Simulation summary

When Ni2InAs in Pmmn is calculated with r2SCAN, the bulk modulus is 128 GPa.

We ran strained cells' levels (r2SCAN, without spin-orbit coupling) on BiInSnGeTe6 in R3 (temperature: 900, bands: hse06, carriers: electrons, doping: 19) and found that its electrons' deformation potential is 1.2 eV.

When Pd6PH2 in Cmcm is calculated with r2SCAN, the volume is 12 Å³ per atom.

When L21 Fe2HfSi is calculated with r2SCAN, the volume is 13 Å³ per atom.